Compound	Symmetry	Functional	Remark	Top optical phonon [cm⁻¹]
orthorhombic Mg2Zn2S3Te	No. 47	PET-OMat-S (machine-learned potential)	without LO-TO splitting	296
hexagonal MnPtGe	No. 194	SevenNet-l3i5 (machine-learned potential)	without LO-TO splitting	219